Computed values

| Compound | Symmetry | System | Functional | Remark | Result |
|---|---|---|---|---|---|
| NbW3S3Se5 | P3m1 | - | HSE06 | - | density of electronic states g(E) within roughly 0.4 eV on either side of the Fermi level 0.215 states/eV per atom |
| Nb5Se4 | I4/m | gold replacing niobium (12-fold site), substitution level 1/15 | r2SCAN | - | density of electronic states g(E) within roughly 0.4 eV on either side of the Fermi level 0.503 states/eV per atom |
| Sc3SiS2 | Immm | neutral silicon antisite on the sulfur site, 30-atom simulation cell | HSE06 | - | density of electronic states g(E) within roughly 0.4 eV on either side of the Fermi level 0.196 states/eV per atom |
| Mg2Ir5GaB2 | P4/mbm | gold replacing iridium (4-fold site), substitution level 1/20 | r2SCAN | doubtful | density of electronic states g(E) within roughly 0.4 eV on either side of the Fermi level 0.233 states/eV per atom |
| Fe4Co3Ni9 | R-3m | molybdenum replacing iron (next to 3 Co and 9 Ni), 8.33% Mo substitution | r2SCAN | - | density of electronic states g(E) within roughly 0.4 eV on either side of the Fermi level 0.604 states/eV per atom; near-E_F spin polarization -47.27 %; total magnetization of the cell 65.94 μB; max. atomic spin moment m_s 3.217 μB |
| Ta2WMo3N4 | P4mm | oxygen replacing nitrogen (site 2 of 4), substitution level 1/16 | r2SCAN | - | density of electronic states g(E) within roughly 0.4 eV on either side of the Fermi level 0.310 states/eV per atom |
| La3Pd4Ge4 | C2/m | silicon replacing germanium (5-fold site), substitution level 1/12 | PBEsol | - | density of electronic states g(E) within roughly 0.4 eV on either side of the Fermi level 0.659 states/eV per atom |
| TaS2 | R-3m | - | HSE06+D3(BJ) | - | density of electronic states g(E) within roughly 0.4 eV on either side of the Fermi level 0.383 states/eV per atom |